Calculated properties

Cd2HgZnSe4 (P3m1, trigonal); GGA-PBEsol; lowest zone-center optical phonon frequency (negative if imaginary): 22.02 cm⁻¹; orientation-averaged phonon thermal conductivity at 300 K: 1.802 W/(m K); κL perpendicular to c at 300 K: 2.092 W/(m K); lattice thermal conductivity κL along c at 300 K: 1.221 W/(m K); lattice thermal conductivity (κxx + κyy + κzz)/3 at 300 K with one isotope per element: 1.820 W/(m K)
zircon-type ZrSiO4, (110) biaxial strain, ε∥ = +4.5%, ε⊥ = 0; LC-ωPBE; theoretical bandgap: 11.7 eV [experiment: unstrained ZrSiO4 (body-centred tetragonal, I41/amd): band gap = 6.5 eV (approximate experimental value)]
TaS2F (Imma, orthorhombic); SevenNet-0 (machine-learned potential); bulk modulus B: 88 GPa
Li4NCl (R-3m, rhombohedral), (0001)-plane biaxial strain: +1%; WC; theoretical bandgap: 1.8 eV
NiPtAl2 (P4/mmm, tetragonal), +0.8% [001] uniaxial strain; GGA-PBEsol (remark: without LO-TO splitting); highest phonon wavenumber at q = 0 (without LO–TO splitting): 344 cm⁻¹
YCu4Ag (F-43m, cubic); HSE; D(E) averaged from about 0.2 eV below to about 0.2 eV above EF: 0.478 states/eV per atom
MgHfZnGa (Pmmm); HISS; volume: 17 Å³ per atom
ordered Ga0.4Sc0.6N (R3m, rhombohedral); r²SCAN (remark: without LO-TO splitting); highest phonon wavenumber at q = 0 (without LO–TO splitting): 719 cm⁻¹
RuPt (P4/mmm, tetragonal), [100], [001] shear strain component = +5.4%; GGA-PBEsol; lowest zone-center optical phonon frequency (negative if imaginary): 140.6 cm⁻¹
TlCdRhCl6 (P312, trigonal); PET-OMAD-S (machine-learned potential); lowest zone-center optical phonon frequency (negative if imaginary): 23.93 cm⁻¹
Y2VAu3 (R-3m, rhombohedral); PET-OMat-S (machine-learned potential) (remark: without LO-TO splitting); highest phonon wavenumber at q = 0 (without LO–TO splitting): 228 cm⁻¹
KRhSe2 (R3m), +3% biaxial strain in the (0001) plane, other dimensions held; rev-vdW-DF2; lowest zone-center optical phonon frequency (negative if imaginary): 90.78 cm⁻¹